Calculated properties

Formula, Case, Method, Remark, ¹⁷O quadrupole coupling constant (C_Q) [MHz]
amorphous In-Ga oxide (In:Ga = 2:1), "O atom (bonded to 2 In and 1 Ga; 2.48 Å from the defect) at interstitial H (charge +1; as a hydroxyl; nearest metals Ga at 2.4 Å, In at 2.6 Å, Ga at 2.9 Å, In at 2.9 Å and In at 3.1 Å)", LAK on r²SCAN geometries, such values missed their lab check; a learned potential made the glass, 4.94